First-principles data

V3B4 in Immm, no. 71, axes a < b < c; r2SCAN + Boltzmann transport with electron-phonon scattering (remark: this method missed its lab check); phonon-limited electrical resistivity along a at 295 K 8.56 μΩ·cm; b-axis phonon-limited resistivity at 295 K 11.2 μΩ·cm; ρph along the c axis at 295 K 10.6 μΩ·cm; resistivity due to phonon scattering at T = 295 K (1/σ_avg, with σ averaged over directions) 9.96 μΩ·cm; electron mean free path λ at 295 K, from the ρλ product and the phonon-limited resistivity 9.39 nm
CsCl-type OsAl; PBEsol + Boltzmann transport with electron-phonon scattering (remark: the same calculation in r2SCAN missed its lab check); electron-phonon resistivity ρe-ph at T = 295 K 6.19 μΩ·cm; electron mean free path λ at 295 K, from the ρλ product and the phonon-limited resistivity 8.91 nm
NbS (niobium monosulfide) in P-6m2, no. 187; PBEsol + Boltzmann transport with electron-phonon scattering (remark: the same calculation in r2SCAN missed its lab check); phonon-limited electrical resistivity along a at 295 K 19.9 μΩ·cm; ρph along the c axis at 295 K 11.1 μΩ·cm; resistivity due to phonon scattering at T = 295 K (1/σ_avg, with σ averaged over directions) 15.8 μΩ·cm; electron mean free path λ at 295 K, from the ρλ product and the phonon-limited resistivity 4.96 nm
A15 trimolybdenum silicide; r2SCAN + SOC + Boltzmann transport (remark: the same calculation in r2SCAN missed its lab check); electron-phonon resistivity ρe-ph at T = 295 K 13.2 μΩ·cm; electron-phonon resistivity ρe-ph at T = 373 K 17.3 μΩ·cm; electron-phonon resistivity ρe-ph at T = 673 K 32.6 μΩ·cm
CrB-type yttrium monosilicide, axes c < a < b; r2SCAN + Boltzmann transport with electron-phonon scattering (remark: this method missed its lab check); phonon-limited electrical resistivity along a at 295 K 71.5 μΩ·cm; b-axis phonon-limited resistivity at 295 K 37.1 μΩ·cm; ρph along the c axis at 295 K 11.7 μΩ·cm; resistivity due to phonon scattering at T = 295 K (1/σ_avg, with σ averaged over directions) 23.8 μΩ·cm; electron mean free path λ at 295 K, from the ρλ product and the phonon-limited resistivity 8.06 nm
L12 ScIr3 in Pm-3m; PBEsol + Boltzmann transport (remark: the same calculation in r2SCAN missed its lab check; the mean free path is too short for Boltzmann transport to be reliable); electron-phonon resistivity ρe-ph at T = 295 K 18.4 μΩ·cm; electron-phonon resistivity ρe-ph at T = 373 K 23.2 μΩ·cm; electron-phonon resistivity ρe-ph at T = 673 K 40.3 μΩ·cm
Ru (ruthenium metal); r2SCAN + Boltzmann transport; phonon-limited electrical resistivity along a at 295 K 7.01 μΩ·cm; ρph along the c axis at 295 K 5.39 μΩ·cm; orientationally averaged phonon-limited resistivity at 295 K 6.37 μΩ·cm
β-palladium hydride; PBEsol + Boltzmann transport with electron-phonon scattering (remark: the same calculation in r2SCAN missed its lab check; the lattice has imaginary phonons at 295 K in one or more functionals; the phonons aren't converged); electron-phonon resistivity ρe-ph at T = 295 K 39.1 μΩ·cm; electron mean free path λ at 295 K, from the ρλ product and the phonon-limited resistivity 2.23 nm